crystal; symmetry; system; method; remark; result
V2N; P-31m; Ag on N's site, the lowest of the inequivalent sites; optB86b-vdW on r2SCAN geometries; not checked against measurements; heat of solution of silver (references: bulk Ag, N2) 8.83 eV
clean Mo(110); -; band of the antisymmetric C-H stretch of CH3 bonded to N (2 modes per cell) at the reacting site before the step NMe2* + H* → HNMe2 (earlier: HNMe2 dissociates at a bond to H), computational cell 1.1 nm² in area; r2SCAN+rVV10; such values missed their lab check in r2SCAN+rVV10; "harmonic vibrational frequency of the band's lowest mode 3024 cm^-1; position of the band's highest-lying mode in the harmonic approximation 3029 cm^-1"
hydroxylated monoclinic ZrO2(-111), with 4.5 bridging OH per nm²; -; "Cl atom (bonded to Cl, and to Zr of the surface; accepting an H bond from O) of intact adsorbed Cl2, coverage 0.75 per nm²"; PBEsol ΔSCF on r2SCAN+rVV10 geometries; "not checked against measurements; at best metastable, as a reacted form is lower; a bond of the surface opens; less sure, as electrons probably drifted into a level that the hole pulls down"; chemical shift ΔEb of the chlorine 2p3/2 binding energy relative to chlorine bonded to chlorine in Cl2 vapour -4.42 eV
amorphous gallium-zinc oxide (5:1 Ga:Zn); -; "O atom (bonded to 3 Ga; 3.37 Å from the defect) at an O vacancy (charge +2; the missing O was bonded to 3 Ga; nearest metals Ga at 1.8 Å, Ga at 2.0 Å, Ga at 2.4 Å, Ga at 3.2 Å and Ga at 3.2 Å)"; LAK on r2SCAN geometries; "such values missed their lab check; a learned potential made the glass"; nuclear quadrupole coupling constant C_Q of ¹⁷O 5.95 MHz
titanium disilicide (TiSi2); Fddd, no. 70; cobalt atoms randomly occupying titanium lattice sites, c = 11.9/100 per lattice site, or 36% relative to Ti sites only; GGA-PBEsol; -; "density ρ 4.59 g/cm^3; volume dilatation referred to a perfect lattice of as many sites (uncertain by no less than 0.5 percentage points) -5.5 %"
zinc-blende InP; F-43m; Nb on In's site, net spin 0 μB at charge +2 and 1 μB at charge +1; DD-r2SCAN; such values missed their lab check; "vertical optical emission energy, conduction band to defect, charge +2 before capture 1.03 eV; vertical excitation energy from the defect level to the CBM, initial charge state +1 1.34 eV; vertical emission energy for radiative hole capture at charge state +1 0.14 eV; vertical photoionisation energy for hole release from charge state +2 0.45 eV"
magnesium oxide (MgO); -; B_Mg-Ti_Mg associate, charge +1, spin 1, about C1 symmetry, nucleus: O with 5 Mg at 2.08 to 2.12 Å and 1 Ti at 2.18 Å, 2.18 Å from the atom with the most spin; HSE; -; "oxygen-17 hyperfine interaction tensor eigenvalue closest to zero 2.33 MHz; intermediate-magnitude principal value of the ¹⁷O hyperfine tensor 2.55 MHz; ¹⁷O A-tensor eigenvalue of largest magnitude -4.85 MHz; core spin-polarisation contribution to A_iso(¹⁷O) 0.91 MHz"
amorphous gallium-zinc oxide (1:2 Ga:Zn); -; "O atom (bonded to 4 Zn; 2.86 Å from the defect) at an O vacancy (charge +2; the missing O was bonded to 1 Ga and 2 Zn; nearest metals Zn at 2.0 Å, Ga at 2.0 Å, Zn at 2.2 Å, Ga at 3.2 Å and Zn at 3.2 Å)"; r²SCAN; "not checked against measurements; a learned potential made the glass; includes a lasting rearrangement of the glass; without the cell's charged background, about 0.2 eV higher per unit of positive charge; with the core hole its sign may differ"; "O 1s binding energy shift in the initial-state approximation, relative to the O mean in the pristine film 0.08 eV; initial-state O 1s core-level shift (CLS) from the same atom's binding energy in the pristine structure 0.09 eV"
dissociation of adsorbed CH2CHNH2 into adsorbed CHCHNH2 and H on Ni/Si-terminated NiSi(010) (b < a < c setting); -; -; rev-vdW-DF2; not checked against measurements; reaction energy for separately adsorbed reactants and products 0.60 eV
a-SiO2 terminated by OH at an areal density of 4.1 nm⁻²; -; band of the O-H stretch of hydrogen-bonded OH bonded to Si (one mode per cell) at the reacting site after the step O-H* + (O)2MoCl3* → (O)3MoCl2* + HCl (earlier: MoCl5 binds at O-H and loses Cl as HCl, then the grafted group loses Cl as HCl to another O-H), computational cell 1.5 nm² in area; GGA-PBEsol; "not checked against measurements; one small patch, and a learned potential made the glass; the product may have lower forms"; IIR per cell (E ⊥ surface) 12 km/mol
gaseous AsMe2(NiPr2); -; name: (diisopropylamino)dimethylarsine; binary-encounter-Bethe (BEB) theory on Hartree-Fock orbitals with an ωB97M-V threshold; this method missed its lab check; total electron ionization (EI) cross-section maximum 28.0 Å²
SiHCl3* scission to SiCl3* + H* over Ni-terminated δ-phase Ni2Si (100) (lattice axes b < a < c) carrying 5.7 preadsorbed CO per nm²; -; slab area 1.05 × 10⁻¹⁴ cm² per cell; rev-vdW-DF2; "this method missed its lab check on clean surfaces' barriers; the layer rearranges into a higher form than its reference, and a lower one may exist; it may split as it lands"; activation barrier relative to the adsorbed reactant 0.15 eV